- TiNb2Ni2Ru [I4/mmm]: DFT (r2SCAN) density of states N(E) averaged over approximately EF ± 0.4 eV 0.790 states/eV per atom, frequency of the highest optical mode at Γ in the computed cell 341.8 cm⁻¹
- Sc2ZrPd2Pt [Immm]: DFT-PBEsol density of states N(E) averaged over approximately EF ± 0.4 eV 0.558 states/eV per atom, frequency of the highest optical mode at Γ in the computed cell 234.6 cm⁻¹
- Ta2CrCo [I4/mmm]: DFT (r2SCAN) density of states N(E) averaged over approximately EF ± 0.4 eV 0.581 states/eV per atom, spin polarization ratio near the Fermi energy 43.89 %, maximum site-projected spin moment 1.397 μ_B
- La3AsP [C2/m]: hybrid DFT (HSE06) density of states N(E) averaged over approximately EF ± 0.4 eV 0.561 states/eV per atom, ΔH_mix relative to La3P2 (P-3m1) and La3As2 (P-3m1) 2.957 meV per atom
- HfZrMo3Cr [R3m]: hybrid DFT (HSE06) density of states N(E) averaged over approximately EF ± 0.4 eV 0.456 states/eV per atom, frequency of the highest optical mode at Γ in the computed cell 328.6 cm⁻¹, ΔH_mix relative to Hf2Mo3Cr (R-3m) and Zr2Mo3Cr (R-3m) -0.838 meV per atom
- Mg2InHf3Ir6 [Immm]: vdW-DF density of states N(E) averaged over approximately EF ± 0.4 eV 0.273 states/eV per atom
- TiSe2 [Fd-3m], lattice parameters set to TiS2 values: DFT-PBEsol density of states N(E) averaged over approximately EF ± 0.4 eV 0.324 states/eV per atom
- Mg2CoO3 [P-3m1]: DFT (LDA) density of states N(E) averaged over approximately EF ± 0.4 eV 0.404 states/eV per atom, spin polarization ratio near the Fermi energy -99.32 %, maximum site-projected spin moment 2.543 μ_B